Simulation summary

Task: estimate the RPBE//rev-vdW-DF2 result for Al(CH<sub>3</sub>)<sub>2</sub>/θ-CuAl<sub>2</sub>(001) (Al termination, Cu precoverage 21.9 nm⁻²) (lateral cell area: 1.46 nm²) (remark: the same calculation in rev-vdW-DF2 missed its lab check on clean surfaces; the surface itself rearranges; the layer rearranges into a lower form than its reference; an adsorbed state may be short-lived; the layer has a lower arrangement that the search missed; the layer is metastable).
Answer: formation energy, ΔE<sub>form</sub>, using solid Al, CH<sub>4</sub> gas and H<sub>2</sub> gas as references 0.71 eV and change in adsorption energy relative to the clean surface (positive = weaker binding) -0.68 eV

Q: What does ωB97X-D3(BJ) give for the gas-phase reaction Hf(CH3O)3Cp + Si(OH)(NH2)3 → Hf(OSi(NH2)3)(CH3O)2Cp + CH3OH (second reactant: a molecular model of a silanol on nitride; surface modeled: silicon nitride)?
A: The Hf-O bond length in the first product (bond formed by the reaction) is 1.97 Å, the Mayer bond order (MBO) of the newly formed Hf–O bond in the first product is 0.95, the net atomic charge of Hf in the first product by Hirshfeld partitioning is 0.74 e, the H-O distance (new bond, second product) is 0.96 Å and the MBO of the newly formed H–O bond in product 2 is 0.98.

Task: estimate the CCSD(T)//ωB97X-D3(BJ) result for dissociative ionization of gaseous Zr(OH)<sub>2</sub> by electron impact to give Zr(OH) + OH⁺ + 2 e⁻ (remark: not checked against measurements; a ground state's spin is unsure).
Answer: 0 K thermochemical threshold energy 18.24 eV

Q: What does r²SCAN give for Y substituting for Hf in a TiN(001)/monoclinic HfO<sub>2</sub>(010)/TiN(001) stack (2.8 Å from the outer electrode plane, interface 1, nearest neighbours 7 O, 9.4×10¹³ per cm²) (remark: one site in one model; not checked against measurements)?
A: The formation energy at the electrode's Fermi level (against hcp Y and hcp Hf) is -1.00 eV.

Q: What does PBEsol on HSE06 geometries give for a N<sub>O</sub>-N<sub>O</sub> pair in α-alumina in R-3c (charge -1, spin 1/2, about C1 symmetry, nucleus: Al with 5 O at 1.87 to 1.98 Å and 1 N at 1.99 Å, 4.58 Å from the atom with the most spin) (remark: the isotropic part lacks core polarization)?
A: The ²⁷Al isotropic hyperfine coupling constant is 59.0 MHz and the axial part b of the aluminum-27 hyperfine interaction (A∥ = A<sub>iso</sub> + 2b) is 6.34 MHz.

Task: estimate the r²SCAN result for an interstitial O<sub>2</sub> molecule in a-InGaZnO of composition In:Ga:Zn = 5:1:6 (at a site beside a void where it rests at charge 0 as a triplet O2 molecule, with O bonded to Zn at 2.41 Å, and O bonded to Zn at 2.44 Å, Zn at 2.47 Å, Fermi level at the conduction band minimum, against O2 gas) (remark: a learned potential made the glass; not checked against measurements, and a related check on crystals missed; without dispersion; one site in one model; in a larger cell the conduction band may take its electrons).
Answer: charged-state formation energy (q = -2) 0.50 eV

Task: estimate the r²SCAN result for interstitial H near the interfaces of HfO<sub>2</sub> over SiO<sub>2</sub> on Si(110) (2.7 Å into the amorphous SiO2 from interface 3, the second interface of SiO2 with HfO2, bonded to 1 O at charge +1, bonded to 1 Hf at charge -1) (remark: one site in one model; shallow levels aren't counted; its depth differs with its charge).
Answer: q(E<sub>F</sub> = E<sub>VBM</sub>), Si 1 e and equilibrium defect charge for the Fermi level at E<sub>C</sub> of Si -1 e

Task: estimate the one-shot HSE06 on r²SCAN+rVV10 orbitals and geometries result for a freestanding Hf<sub>0.5</sub>Zr<sub>0.5</sub>O<sub>2</sub> membrane with (001) faces and 5 cation layers, derived from the polar oIII polymorph (Pca2_1) (polar axis along c, alternating Hf and Zr planes, clean surfaces labeled by the as-cut polarization) (remark: not checked against measurements; the film left that phase as it relaxed, and what it became depends on the search).
Answer: surface excess energy per unit area relative to the parent crystal, averaged over both sides 1.430 J/m² and total energy relative to the bulk m-phase (P21/c) 538.9 meV per cation

Q: What does ωB97M-V//ωB97X-D3(BJ) give for the gas-phase fragmentation of the rearranged HfH<sub>3</sub>Cl⁺ cation to HfH<sub>2</sub>Cl⁺ and atomic hydrogen (remark: not checked against measurements)?
A: The ΔE<sub>diss</sub>(0 K) is 1.70 eV.

Q: What does r²SCAN give for Al-terminated CsCl-type RuAl(100) with 16.1 O atoms per nm², deposited at random and annealed (average of 2 samples, 142 Å² surface supercell)?
A: The mean length of the Al–O bonds joining the added atoms to the substrate is 1.81 Å and the mean length of the Ru–O bonds joining the added atoms to the substrate is 2.21 Å.

Task: estimate the r²SCAN result for CrB-type niobium monoboride (r2SCAN-relaxed structure, c < a < b).
Answer: average Fermi velocity 7.01 ×10⁵ m/s

Q: What does r²SCAN give for a Li<sub>Zn</sub>-v<sub>O</sub> pair in wurtzite zinc oxide in P6<sub>3</sub>mc (charge +1, atom: O with 1 Li at 1.87 Å and 3 Zn at 1.93 to 1.95 Å, 1.9 Å from the defect)?
A: The net Bader charge on O in the ground state is -1.31 e and the defect-induced change in the Bader charge on oxygen is -0.04 e.

Task: estimate the r²SCAN result for substitutional Cl on the O site in amorphous In-Ga-O (In:Ga = 1:2) (at an O site originally bonded to Ga at 1.79 Å, Ga at 1.83 Å) (remark: a learned potential made the glass; not checked against measurements; one site in one model).
Answer: reaction energy ΔE for V_O (charge 0) + ½Cl<sub>2</sub> → filled site (charge +1) with E<sub>F</sub> at the conduction band minimum (negative if favourable) -0.58 eV and reaction energy ΔE for V_O (charge +2) + ½Cl<sub>2</sub> → filled site (charge +1) with E<sub>F</sub> at the conduction band minimum (negative if favourable) -2.57 eV

Q: What does transition-state theory on rev-vdW-DF2//r²SCAN+rVV10 give for the reaction [C2H3O2]* + Ru(acac)3 → acac* + [C2H3O2]Ru(acac)2 (Ru(acac)3 = tris(acetylacetonato)ruthenium) at a full inhibitor layer of acetic acid (bound by AcOH + OH* → C2H3O2* + H2O; 0.7 per nm²) on methylated amorphous SiO2 (a model of SiOCH), with 2.8 Si-CH3 and 1.4 OH per nm² (1.45 nm² cell, gas at 10 Pa) (remark: not checked against measurements; a higher saddle may lie on the way; an unconfirmed saddle; crowded by its periodic images; one patch of a glass that a learned potential made; the slab may have a lower form; with estimated vibrations)?
A: The log10 of the forward rate constant from the adsorbed state (s⁻¹) at 250 °C is -13.6.

Task: estimate the r²SCAN with semicore states result for an O atom (bonded to 2 Ga and 1 Zn at 1.86 to 1.97 Å) in reduced-density amorphous InGaZnO<sub>4</sub> (ρ = 5.24 g cm⁻³) (quenched, defect-free, sample ID 1) (remark: such values missed their lab check; a learned potential made the glass).
Answer: ¹⁷O quadrupolar coupling constant C_Q 5.26 MHz

Task: estimate the r²SCAN + a Boltzmann size-effect model result for Ti<sub>5</sub>Si<sub>3</sub> (pentatitanium trisilicide) in P6<sub>3</sub>/mcm (grain-boundary-free, perfectly rough surfaces (p = 0), orientationally averaged) (remark: not checked against measurements; its bulk resistivity comes from a calculation that missed its lab check).
Answer: resistivity of a 5 nm wide square wire at 295 K 96.3 μΩ-cm, resistivity of a 10 nm wide square wire at 295 K 72.3 μΩ-cm, resistivity of a 20 nm wide square wire at 295 K 60.8 μΩ-cm and resistivity of a 50 nm wide square wire at 295 K 54.4 μΩ-cm

Task: estimate the HSE06 result for an N dangling bond (backed by two Si) with O in place of the N near the interface of Si4O5N2 on Si(001) (4.5 Å into the amorphous Si4O5N2 from interface 2) (remark: one site in one model).
Answer: net spin moment, q = 0 0.00 μ_B, nearest-neighbor distance of the O atom, to Si, charge state 0 1.632 Å and IAO charge of the O atom, charge state 0 -0.90 e

Task: estimate the optB88-vdW//rev-vdW-DF2 result for Al(N(CH3)2)Cl2 adsorbed on Al/Sc-terminated Al3Sc(111) (remark: the same calculation in rev-vdW-DF2 missed its lab check).
Answer: adsorption energy, with more negative values meaning stronger binding -2.11 eV and E<sub>form</sub> (ref. Al(s), CH<sub>4</sub>(g), NH<sub>3</sub>(g), HCl(g), H<sub>2</sub>(g)) -2.95 eV

Q: What does rev-vdW-DF2 give for CCHO adsorbed on Ir(211)?
A: The nearest-neighbour C_ads–Ir_surf distance is 2.13 Å, the nearest-neighbour O_ads–Ir_surf distance is 2.15 Å, the r(C–C) within the adsorbate is 1.44 Å, the r(C–H) within the adsorbate is 1.10 Å and the r(C–O) within the adsorbate is 1.26 Å.

Task: estimate the HSE06 (partly with r²SCAN force constants) + T-matrix and Boltzmann transport result for B<sub>Sb</sub> in AlSb (aluminum antimonide) in F-43m (defect charge -2, conc. 1E20 cm-3, temp. 300 K, relaxation-time approx., w/o free-carrier scattering) (remark: the same calculation in r2SCAN missed its lab check on dopants that give free carriers; the defect's scattering is probably a little low).
Answer: frequency below which phonons contribute 50% of κ<sub>L</sub> 1.1 THz and phonon MFP Λ at κ<sub>cum</sub>/κ<sub>L</sub> = 50% 580 nm

Task: estimate the PBE0-D3(BJ) result for gaseous Ti(CH2tBu)Cl3.
Answer: r(Ti-C) between the central atom and the ligand 2.022 Å, r(Ti-Cl) between the central atom and the ligand 2.181 Å, IAO atomic charge at the Ti centre 1.24 e and QTAIM charge on the central Ti 2.00 e

Q: What does PBEsol on r²SCAN+rVV10 geometries give for an MFM capacitor at 0 V (ferroelectric: tetragonal P4mm BaTiO<sub>3</sub> (001), both electrodes: Pt (001)) (17 cation-containing layers, BaO facing the electrodes, film at -2% equibiaxial strain, face-centred cubic Pt strained into registry with it, atomically abrupt, monodomain) (remark: the same calculation in HSE06 missed its lab check; a band edge may be pinned at the Fermi level)?
A: The electron injection barrier at the electrode from which the polarization points away is 0.29 eV, the electron Schottky barrier height with polarization pointing toward the interface is 0.72 eV, the hole SBH at the interface on the tail side of the polarization vector is 1.58 eV and the hole Schottky barrier height with polarization pointing toward the interface is 1.15 eV.

Task: estimate the r²SCAN+rVV10//rev-vdW-DF2 result for the reaction Ir(EtCp)(cod)* → Ir(cod)* + (EtCp)* on Al/Ir-terminated IrAl(110) (cod: 1,5-cyclooctadiene) (remark: the same calculation in rev-vdW-DF2 missed its lab check; the saddle is mainly another motion than the bond's breaking).
Answer: activation energy (E<sub>a</sub>) relative to the adsorbed reactant state 1.06 eV and TS energy vs. gas-phase reactant -0.09 eV

Task: estimate the PBEsol on r²SCAN geometries result for amorphous W<sub>2</sub>N with one W atom replaced by V (averaged over sites) (remark: not checked against measurements; a learned potential made the glass).
Answer: formation energy of the substitutional atom, bulk V and W references -0.57 eV